Mg2TiGeO6 in R3, no. 146 by GGA-PBEsol (remark: doubtful: it includes the strain energy of another functional's geometry) -> E_mix (ref. MgGeO3 and MgTiO3, both R-3) 25.27 meV atom⁻¹